Computed values

formula, case, method, remark, "min. single-hop energy barrier for hydroxyl formation from H bound to metal, charge state +1 [eV]"
hydrogen-occupied oxygen vacancy (one H) in amorphous InGaZnO4, averaged over 4 sites with In3Ga1 surroundings, HSE06, a learned potential made the glass; not checked against measurements; in r2SCAN it would probably ionise first at some sites, 1.26